reaction Ru(EtCp)(dmpd)* → Ru(cyclo[C(CHCH3)CHCHCHCH])(dmpd)* + H* on Ru(0001) precovered with 1.3 (EtCp) per nm², 1.59 nm² cell, dmpd: 2,4-dimethylpentadienyl by RPBE//rev-vdW-DF2 → E_TS(covered) − E_TS(clean), both relative to the gas phase 0.60 eV